Simulation summary

Tl(NH3)2Br [C2/c]
functional: r²SCAN+rVV10
ΔE$_f$: -0.47 eV per atom